## BeHf4Zr2Cl12 in P1
HSE06 hybrid DFT results
calculated min. direct gap: 1.64 eV

## CdZnBe2Te4 in I-4
G0W0 from r2SCAN (with r2SCAN's spin-orbit coupling added) results
calculated minimum direct band gap (G0W0+SOC): 2.97 eV
calculated difference between the direct and fundamental band gaps (G0W0+SOC): 0.06 eV